Computed values

Formula  System  Method  Remark  Piezoelectric constant e33 [C/m²]  Piezoelectric constant e31 [C/m²]  Piezoelectric constant e15 [C/m²]  Piezoelectric constant e31,f of a clamped film [C/m²]
Gd-substituted wurtzite AlN (41.7% cation-site substitution)  stress-free, one quasi-random Al28Gd20N48 cell, single domain  r2SCAN+rVV10  not checked against measurements  1.90  -0.72  -0.45  -1.78